First-principles data

At the rev-vdW-DF2//r2SCAN+rVV10 level, the reaction Al(C2H5)2* + F* → Al vacancy + AlF(C2H5)2(g) at a top Al atom (originally bonded to 5 F) on amorphous AlF3 (1.39 nm² cell) (remark: not checked against measurements; a state may be metastable; one site of one small amorphous model) shows a desorption energy of the volatile etch product of 2.68 eV.

According to HSE06-D3(BJ)//r2SCAN+rVV10, the reaction ZrCl4* → ZrCl4(g) at the added Zr atom (originally bonded to 6 F) on β-ZrF₄(100) carrying one extra ZrF₄ formula unit (1.54 nm^2 surface supercell) (remark: not checked against measurements; a state may be metastable) has a desorption energy of the volatile etch product of 1.41 eV.

At the rev-vdW-DF2//r2SCAN+rVV10 level, the reaction Hf(CH3)3* + F* → Hf vacancy + HfF(CH3)3(g) at a top Hf atom (originally bonded to 5 F and 1 O) on am-HfO₂ with 6.7 F per nm² of surface (1.19 nm^2 surface supercell) (remark: not checked against measurements; one patch of a glass that a learned potential made; the surface is metastable, as it has a lower form) shows a desorption energy of the volatile etch product of 2.89 eV.

At the RPBE//r2SCAN+rVV10 level, the reaction Zn(dmae)2* → Zn vacancy + Zn(dmae)2(g) (dmae = 2-dimethylaminoethoxide) at a top Zn atom (originally bonded to 4 F and 1 O) on fluorinated (101̄0)-oriented wurtzite ZnO, fluorine areal density 11.9×10¹⁴ cm⁻² (1.34 nm^2 surface supercell) (remark: not checked against measurements; the surface is metastable, as it has a lower form) shows a desorption energy of the volatile etch product of 1.11 eV.

At the r2SCAN+rVV10 level, the reaction InCl* + 2 F* → In vacancy + InF2Cl(g) at a top In atom (originally bonded to 6 F) on InF₃(011̄2) (1.17 nm^2 surface supercell) (remark: not checked against measurements) shows a desorption energy of the volatile etch product of 4.74 eV.

According to ωB97M-V//r2SCAN+rVV10, the reaction Al(OCH3)3* → Al vacancy + Al(OCH3)3(g) at a top Al atom (originally bonded to 2 O and 2 F) on am-Al₂O₃ with 7.2 F per nm² of surface (1.11 nm^2 surface supercell) (remark: not checked against measurements; a state may be metastable; one patch of a glass that a learned potential made; the surface is metastable, as it has a lower form) has a desorption energy of the volatile etch product of 3.28 eV.

According to rev-vdW-DF2//r2SCAN+rVV10, the reaction Sc* + 3 F* → Sc vacancy + ScF3(g) at a top Sc atom (originally bonded to 6 F) on ScF₃(100) surface at a six-coordinate site (1.62 nm^2 surface supercell) (remark: not checked against measurements; includes a rearrangement of the surface; the vacancy's form may be peculiar to r2SCAN+rVV10) has a desorption energy of the volatile etch product of 4.35 eV.

According to rev-vdW-DF2//r2SCAN+rVV10, the reaction In(NH3)* + 3 F* → In vacancy + InF3(NH3)(g) at a top In atom (originally bonded to 3 O and 3 F) on fluorinated bixbyite In2O3(111), with 3.4 F per nm² (1.78 nm² cell) (remark: not checked against measurements; a state may be metastable) has a desorption energy of the volatile etch product of 4.85 eV.

According to RPBE//r2SCAN+rVV10, the reaction Ga(OCH3)* + 2 F* → Ga vacancy + GaF2(OCH3)(g) at a top Ga atom (originally bonded to 5 F) on GaF₃(011̄2) surface at its five-coordinated site (2.01 nm^2 surface supercell) (remark: not checked against measurements) has a desorption energy of the volatile etch product of 2.46 eV.

At the HSE06-D3(BJ)//r2SCAN+rVV10 level, the reaction Co(DME)* + 2 Cl* → Co vacancy + CoCl2(DME)(g) (DME = 1,2-dimethoxyethane) at a top Co atom (originally bonded to 5 Cl) on CoCl2(10-14) (1.49 nm² cell) (remark: not checked against measurements) shows a desorption energy of the volatile etch product of 2.56 eV.

At the RPBE//r2SCAN+rVV10 level, the reaction Hf(CO)* + 4 F* → Hf vacancy + HfF4(CO)(g) at a top Hf atom (originally bonded to 6 F) on amorphous HfF4 (1.39 nm² cell) (remark: not checked against measurements; one site of one small amorphous model) shows a desorption energy of the volatile etch product of 0.58 eV.

According to rev-vdW-DF2//r2SCAN+rVV10, the reaction Zr(dmae)2* + 2 F* → Zr vacancy + ZrF2(dmae)2(g) (dmae = 2-dimethylaminoethoxide) at a top Zr atom (originally bonded to 6 F) on β-ZrF₄ (100) facet (1.54 nm^2 surface supercell) (remark: not checked against measurements; a state may be metastable) has a desorption energy of the volatile etch product of 3.16 eV.